Li2SnF6 [P321], +2% biaxial strain in the (10-10) plane by evGW0@r2SCAN → calculated smallest direct gap 10.70 eV
C$_{10}$H$_7$P$_3$ [P-1] by r2SCAN+D3(BJ) → calculated band gap 1.82 eV